formula  space group  method  result
C1 N3 Ta1 Ti3  P6̄m2  PBEsol  bulk modulus 246 GPa
As1 La4 Pt4 Sb3  Imm2  HSE06  theoretical band gap 0.00 eV